ωB97M-V/SMD//B3LYP-D4 with no outer waters gives the water-solvated [Ge(HO$_2$)$_2$(OH)$_2$(H$_2$O)] complex (trigonal bipyramidal, singlet, ligand bound by 2 O, protonated at O ×2; ligand, in any protonation state: peroxide) a lowest Wiberg bond order from Ge to the ligand's O of 0.60, a highest Wiberg bond order from Ge to the ligand's O of 0.66, a WBI_min(Ge–OH) of 0.76, a highest WBI among the Ge–OH bonds of 0.77 and a Ge–O(water) Wiberg bond order of 0.33.
r2SCAN molecular dynamics predicts that the recoil ejection of Cl from the surface of initially bare TiN(100), then modified (N replaced by 3 Cl: 2.8 per nm²) (kick along the outward normal to the Cl atom, which has 2 Cl-Ti bonds to the surface and is outermost, 0.71 nm² cell at 0 K, one trajectory after a recoil of 6.832 eV) (remark: the fragment may still share charge with the slab where its flight was stopped) has an outward normal displacement of Cl at t = 75.65 fs of 3.53 Å, an outward normal displacement of Cl at t = 93.2 fs of 4.06 Å and an outward normal displacement of Cl at t = 109.17 fs of 4.50 Å.
RPBE gives Zn_Ni at the Σ5 (310)[001] STGB of CsCl-type NiAl (one solute atom per 0.78 nm²) (remark: not checked against measurements) a minimum segregation energy over all sites, relative to a substitutional site in bulk NiAl (negative if bound) of -0.62 eV.
rev-vdW-DF2 predicts that CH$_3$NCH* → CH$_3$N* + CH* on the Si-terminated ZrSi$_2$(021) surface (c < a < b) (remark: this method missed its lab check) has an activation energy from the adsorbed reactant of 0.90 eV.
r2SCAN-D4//ωB97X-D3(BJ) gives the gas-phase ion-pair formation e⁻ + MoH2Cl3 → MoHCl3⁺ + H⁻ + e⁻ (remark: not checked against measurements) a thermochemical threshold at 0 K of 9.97 eV.
HSE06 ΔSCF on r2SCAN+rVV10 geometries gives a surface Si atom (bonded to 3 Si, and to C of the adsorbate; 0.1 Å below the adsorbate-free surface's top heavy atom) beside reacted CF2 (turned into CHF2 (with H from the slab, on Si)) on Si(100)-(2×1), with one H on each dimer atom (coverage 0.85 per nm²) (remark: other products may be lower) a Si 2p3/2 core ionization energy (relative to the vacuum level of the surface with no adsorbate, calibrated using one experimental peak) of 104.28 eV and a Si 2p3/2 CLS relative to the substrate component of 0.36 eV.
r2SCAN+rVV10 predicts that a free-standing (111) film of 10 cation layers cut from monoclinic (P21/c) Hf0.5Zr0.5O2 (Hf and Zr in alternate planes, bare) (remark: not checked against measurements) has an average bond length d$_{avg}$ in cation layer 1 counted from the side where the vacuum level is higher of 2.106 Å, an average bond length d$_{avg}$ in cation layer 2 counted from the side where the vacuum level is higher of 2.131 Å, an average bond length d$_{avg}$ in cation layer 3 counted from the side where the vacuum level is higher of 2.133 Å, an average bond length d$_{avg}$ in cation layer 4 counted from the side where the vacuum level is higher of 2.134 Å, an average bond length d$_{avg}$ in cation layer 5 counted from the side where the vacuum level is higher of 2.134 Å and an average bond length d$_{avg}$ in cation layer 6 counted from the side where the vacuum level is higher of 2.134 Å.
harmonic transition-state theory on rev-vdW-DF2 predicts that Ru(acac)2 + H → Ru(acac) + H(acac) (all species adsorbed on Ru(10$\bar{1}$1)) (Hacac: acetylacetone (enol), acac: acetylacetonate) (remark: this method missed its lab check on barriers; close to its periodic image, so may depend on the cell's size; only an estimate, as no saddle converged) has a 300 °C reverse rate constant per site at unit coverages, log10(k/s⁻¹) of 0.5.
HSE06 at r2SCAN's lattice predicts that the cadmium–hydrogen complex ($\mathrm{Cd_{Ga}}$–$\mathrm{H_{i}}$) in zincblende GaP (charge 0, C3v symmetry, local vibrational mode: the highest of 4, mainly a stretch of P-H) has a harmonic vibrational frequency (64-site supercell, single k-point) of 2598 1/cm.
LAK gives fcc Pb (remark: not checked against measurements; the lattice has imaginary phonons at 295 K in one or more functionals) a ρλ at constant λ of 8.28 ×10⁻¹⁶ Ω m².
r2SCAN+rVV10 predicts that one Xe atom in non-crystalline SiCN hydrogenated to 39 at.% H (cell formula Si$_{36}$N$_{22}$C$_{28}$H$_{54}$) (at one cell's lowest site, centred 2.69 Å from the nearest atom of the undisturbed glass, closest contact Xe to H 2.78 Å, at rest) (remark: the glass is a bond-switching model) has a xenon partial charge from Bader analysis of 0.03 e, a maximum displacement magnitude among the glass matrix atoms of 0.13 Å and a host strain energy of 0.03 eV.
B2GP-PLYP-D3(BJ)//ωB97X-D3(BJ) predicts that the gas-phase dissociation GaMe2(dmp) → GaMe2 + dmp (dmp: 3-dimethylaminopropyl) (remark: not checked against measurements) has a dissociation energy at 0 K of 3.89 eV.
optB88-vdW//rev-vdW-DF2 predicts that an adlayer of atomic P on Mo(110) (1.12 nm² cell) (remark: at best metastable in rev-vdW-DF2) has an E$_f$ per adsorbate at 16.9 nm⁻² (average, referenced to PH$_3$(g) and H$_2$(g)) of -0.96 eV.
r2SCAN+rVV10//rev-vdW-DF2 predicts that O$_2$ on a NiSi(010) surface terminated by both Ni and Si atoms (indexed with b < a < c) (remark: the same calculation in rev-vdW-DF2 missed its lab check on binding energies; some starts fell apart, so it may be short-lived) has a free energy of adsorption with harmonic vibrational contributions at 200 °C and 10 Pa of -2.21 eV, a free energy of adsorption with harmonic vibrational contributions at 300 °C and 10 Pa of -1.96 eV and a free energy of adsorption with harmonic vibrational contributions at 400 °C and 10 Pa of -1.72 eV.
r2SCAN+rVV10 gives Mg grown pseudomorphically on Hf(0001) (2 monolayers) (remark: the slab's magnetism may be an artefact) an electron work function of 4.15 eV, a shortest distance between the first layer and substrate Hf atoms of 3.22 Å and an absolute Hirshfeld spin moment per atom of the top layer of 0.00 Bohr magnetons.
ωB97M-V//r2SCAN+rVV10 predicts that the reaction O-H* + Ru(EtCp)2 → O-Ru(EtCp)* + EtCpH (Ru(EtCp)2 = bis(ethylcyclopentadienyl)ruthenium) at a full inhibitor layer of butanethiol (bound by BuSH + OH* → C4H9S* + H2O; 3.3 per nm²) on amorphous HfO$_2$ surface with an OH density of 6.7 nm⁻² (1.19 nm² cell) (remark: not checked against measurements; one patch of a glass that a learned potential made; the separated products may be too high) has a ΔE$_{rxn}$ (separated reactants → separated products) of 1.05 eV.